DFT results

At the transition-state theory with Eckart tunneling on PW6B95-D3(BJ)//ωB97X-D3(BJ) level, the gas-phase ligand exchange Ru(Me-amd)2(CO)2 + SiH2I2 → Ru(Me-amd)I(CO)2 + SiH2IN(C(CH3)(NCH3))(CH3) (Me-amd: N,N'-dimethylacetamidinate) (remark: not checked against measurements; overstated, as the saddle lies below the reactants) shows a log10 of the rate constant in cm³ molecule⁻¹ s⁻¹ (100 °C, high-pressure limit) of -15.7, a log10 of the rate constant in cm³ molecule⁻¹ s⁻¹ (200 °C, high-pressure limit) of -16.0, a log10 of the rate constant in cm³ molecule⁻¹ s⁻¹ (300 °C, high-pressure limit) of -16.2 and a log10 of the rate constant in cm³ molecule⁻¹ s⁻¹ (400 °C, high-pressure limit) of -16.3.